PET-OMat-S (machine-learned potential) run on Ti12Al6CN5 (P-31m) finished: compression modulus = 141 GPa
DFT (PBEsol) run on monoclinic Fe12Ir2AlSn (P2/m) finished: compression modulus = 201 GPa
DFT (PBEsol) run on trigonal CsCrVCl6 (P312) finished: compression modulus = 22 GPa
DFT (PBEsol) run on orthorhombic Ba2Mg2PbGe (Imma) finished: compression modulus = 33 GPa
PET-OMAD-S (machine-learned potential) run on orthorhombic Sn2HfZrS6 (Pmc21) finished: compression modulus = 28 GPa
PET-OMat-S (machine-learned potential) run on tetragonal Ti4CoCu3 (I4mm) finished: compression modulus = 133 GPa
r2SCAN meta-GGA run on orthorhombic HfTl2Ga (Fmmm) finished: compression modulus = 81 GPa
SevenNet-0 (machine-learned potential) run on Mg2Au9 (C2/m) finished: compression modulus = 117 GPa
MACE-MPA-0 (machine-learned potential) run on monoclinic Pb3Sn3SeTe5 (P2/m) finished: compression modulus = 38 GPa
PET-MAD-S 1.6+D3(BJ) (machine-learned potential) run on monoclinic Na2Li2MgZnTe4 (Cm) finished: compression modulus = 28 GPa
PET-OMat-S (machine-learned potential) run on orthorhombic NbW2Mo4 (Fmmm) finished: compression modulus = 250 GPa
DFT (PBEsol) run on monoclinic Ta5Co (C2/m) finished: compression modulus = 218 GPa
SevenNet-l3i5 (machine-learned potential) run on orthorhombic Y2Rh2In (Immm) finished: compression modulus = 102 GPa
DFT (PBEsol) run on orthorhombic NiPS (Pca21) finished: compression modulus = 140 GPa
DFT (PBEsol) run on tetragonal Ti3MoCu2 (P4/mmm) finished: compression modulus = 152 GPa
PET-OMat-S (machine-learned potential) run on monoclinic Sc2Pd2Ge (C2/c) finished: compression modulus = 110 GPa
PET-OMat-S (machine-learned potential) run on rhombohedral Pd3Ni3AgAu2In6 (R3) finished: compression modulus = 100 GPa
SevenNet-l3i5 (machine-learned potential) run on orthorhombic Y3IrO7 (C2221) (remark: not the ground state) finished: compression modulus = 141 GPa
PET-OMat-S (machine-learned potential) run on orthorhombic Sr3ZnIn (Cmcm) finished: compression modulus = 19 GPa
SevenNet-l3i5 (machine-learned potential) run on V4CrW (P2/m) finished: compression modulus = 223 GPa
MACE-MPA-0 (machine-learned potential) run on Ti6Bi2P (P-62m) finished: compression modulus = 113 GPa
DFT (PBEsol) run on tetragonal MnNiCu2 (I-4m2) finished: compression modulus = 172 GPa
PET-OMat-S (machine-learned potential) run on rhombohedral Sc3Rh4Cu (R-3m) finished: compression modulus = 139 GPa
r2SCAN meta-GGA run on orthorhombic TiNbCo2Cu (Pmc21) finished: compression modulus = 186 GPa